| Compound | Symmetry | Case | Theory | Result |
|---|---|---|---|---|
| CsTlCu2Br3Cl | P1, No. 1 | biaxially strained by +1.2% in the (001) plane | hybrid DFT (HSE06) | theoretical direct band gap 3.986 eV |
| Ga7NP6 | R3m | - | hybrid DFT (HSE06) | theoretical direct band gap 0.432 eV; reciprocal of the direction-averaged inverse hole effective mass 0.264 m_e |